At the PBEsol on rescaled r²SCAN geometries level, fluorine hopping between interstitial positions in Os [P6_3/mmc, hexagonal] (remark: not checked against measurements; reaching this path from the most stable site may cost more) shows a migration energy Em along [001] excluding zero-point energy of 1.02 eV and a diffusion barrier along [001] with r2SCAN zero-point correction of 0.96 eV. According to DFT-r2SCAN, C migration by the interstitial mechanism in IrO2 [P42/mnm] (at rest C takes a site of O and pushes that atom out) (remark: not checked against measurements) has a migration energy Em along [001] excluding zero-point energy of 1.74 eV and a ZPE-corrected diffusion barrier along [001] of 1.71 eV. According to RPBE on rescaled r²SCAN geometries, F migration by the interstitial mechanism in VSi2 [P6222] (remark: not checked against measurements; reaching this path from the most stable site may cost more) has a migration energy Em along [001] excluding zero-point energy of 0.48 eV and a diffusion barrier along [001] with r2SCAN zero-point correction of 0.45 eV.